First-principles data

| formula | space group | theory | remark | E_form [eV atom⁻¹] |
|---|---|---|---|---|
| MgAg2SiSSe3 | Cm, #8 | MS2 | doubtful: it includes the strain energy of another functional's geometry | -0.52 |